At the HSE06 on r2SCAN geometries level, a Ga atom (bonded to 4 O; 3.41 Å from the defect) at interstitial H (charge -1; as H on metal; nearest metals Ga at 1.6 Å, Ga at 2.5 Å, Zn at 2.7 Å, Ga at 2.8 Å and Zn at 3.0 Å) in amorphous gallium zinc oxide with an atomic Ga:Zn ratio of 1:1 (remark: such values missed their lab check; a learned potential made the glass; usually not the lowest form at this charge; includes a lasting rearrangement of the glass) shows a ⁷¹Ga quadrupolar coupling constant C_Q of 20.9 MHz.
According to DFT (r2SCAN), a Ga atom (bonded to 6 O; 3.78 Å from the defect) at interstitial H (charge -1; as a hydroxyl; nearest metals Ga at 2.3 Å, Ga at 2.4 Å, Ga at 2.6 Å, Zn at 2.7 Å and Ga at 3.1 Å) in amorphous gallium zinc oxide with an atomic Ga:Zn ratio of 5:1 (remark: such values missed their lab check; a learned potential made the glass; metals trap two of the electrons) has a ⁷¹Ga quadrupolar coupling constant C_Q of -16.6 MHz and an electric-field-gradient (EFG) asymmetry η of 0.77.
At the DFT (r2SCAN) level, a Ga atom (bonded to 4 O at 1.80 to 1.93 Å) (the higher in coupling of 2 such) in amorphous gallium zinc oxide with an atomic Ga:Zn ratio of 2:1 (defect-free, quenched sample 5) (remark: such values missed their lab check; a learned potential made the glass) shows a ⁷¹Ga quadrupolar coupling constant C_Q of -12.2 MHz and an electric-field-gradient (EFG) asymmetry η of 0.70.
According to LAK on r2SCAN geometries, a Ga atom (bonded to 4 O; 3.20 Å from the defect) at an O vacancy holding one H (charge +1; as H on metal; the missing O was bonded to 1 In and 2 Ga; nearest metals Ga at 2.1 Å, In at 2.5 Å, Ga at 2.6 Å, Ga at 3.2 Å and Ga at 3.4 Å) in amorphous 1:4:1 indium-gallium-zinc oxide (remark: such values missed their lab check; a learned potential made the glass) has a ⁷¹Ga quadrupolar coupling constant C_Q of -10.4 MHz.
At the DFT (r2SCAN) level, a Ga atom (bonded to 4 O; to 5 O without the defect; 3.40 Å from the defect) at an O vacancy (charge +2; the missing O was bonded to 1 In and 2 Ga; nearest metals In at 1.9 Å, Ga at 2.0 Å, Ga at 2.6 Å, Ga at 2.7 Å and In at 3.3 Å) in amorphous indium gallium oxide with an atomic In:Ga ratio of 1:5 (remark: such values missed their lab check; a learned potential made the glass; includes a lasting rearrangement of the glass) shows a ⁷¹Ga quadrupolar coupling constant C_Q of -19.2 MHz and an electric-field-gradient (EFG) asymmetry η of 0.67.
According to DFT (r2SCAN), a Ga atom (neighbours O at 1.87, 1.88, 1.91 and 1.98 Å; H at 1.80 Å; nearest metal In at 3.05 Å; 1.8 Å from the defect) at interstitial H (charge -1; as H on metal; nearest metals Ga at 1.8 Å, In at 2.1 Å, In at 2.4 Å, In at 3.3 Å and Ga at 3.5 Å) in amorphous In-Ga oxide (In:Ga = 1:2) (remark: such values missed their lab check; a learned potential made the glass; usually not the lowest form at this charge; includes a lasting rearrangement of the glass) has a ⁷¹Ga quadrupolar coupling constant C_Q of -15.5 MHz and an electric-field-gradient (EFG) asymmetry η of 0.71.
At the DFT (r2SCAN) level, a Ga atom (bonded to 4 O at 1.81 to 1.92 Å) in amorphous 2:3:1 indium-gallium-zinc oxide (defect-free, quenched sample 7) (remark: such values missed their lab check; a learned potential made the glass) shows a ⁷¹Ga quadrupolar coupling constant C_Q of 15.6 MHz and an electric-field-gradient (EFG) asymmetry η of 0.52.
According to HSE06 on r2SCAN geometries, a Ga atom (bonded to 4 O at 1.79 to 1.87 Å) in Ga$_{2}$O$_{3}$ in the amorphous phase (defect-free, quenched sample 7) (remark: such values missed their lab check; a learned potential made the glass) has a ⁷¹Ga quadrupolar coupling constant C_Q of -19.9 MHz.